- hexagonal Ba₄OCl₆ in P6₃mc, at 300 K: r2SCAN+rVV10 median mean free path of heat-carrying phonons 20 nm, median group velocity of heat-carrying phonons 1.6 km/s, median lifetime of the phonons responsible for heat conduction 10 ps
- rhombohedral ScY₂LaSe₆ in R3, at 600 K: r2SCAN+rVV10 median mean free path of heat-carrying phonons 20 nm, median group velocity of heat-carrying phonons 1.9 km/s, median lifetime of the phonons responsible for heat conduction 8.7 ps
- σ-Ni₂P₂O₇ in P2₁/c: r2SCAN+U NN P–O separation 1.52 Å, NN Ni–O separation 2.03 Å
- trigonal MgBi₄Te₇ in P-3m1, at 300 K: r2SCAN+rVV10 frequency at 50% cumulative lattice thermal conductivity 26 1/cm, frequency at 90% cumulative lattice thermal conductivity 79 1/cm
- rhombohedral Zr₃O in R-3c: r²SCAN a-axis plasma energy 1.8 eV, ħω_p,c 2.7 eV
- Mg3(BO3)(OH)3 in P63/m, electrons: HSE06 + SOC Seebeck coefficient at 900 K and a carrier concentration of 1e+18 cm⁻³ -606 μV K⁻¹, Seebeck coefficient at 900 K and a carrier concentration of 1e+19 cm⁻³ -409 μV K⁻¹, Seebeck coefficient at 900 K and a carrier concentration of 1e+20 cm⁻³ -218 μV K⁻¹, Seebeck coefficient at 900 K and a carrier concentration of 1e+21 cm⁻³ -64 μV K⁻¹
- trigonal MnLaSbO₆ in P312: r2SCAN+U rate of change of the top mode's frequency with pressure 4.8 cm-1/GPa, mode Grüneisen parameter γ of the highest optical phonon 1.01, minimum Grüneisen coefficient of vibrational modes with wavenumbers of at least 50 cm-1 -1.0, bulk modulus (K) 147 GPa
- orthorhombic PbAgNaBr₄ in Imma: r2SCAN+rVV10 √⟨u²⟩ per Cartesian component for Na at 0 K 0.078 Å, √⟨u²⟩ per Cartesian component for Ag at 0 K 0.060 Å, √⟨u²⟩ per Cartesian component for Pb at 0 K 0.047 Å, √⟨u²⟩ per Cartesian component for Br at 0 K 0.058 Å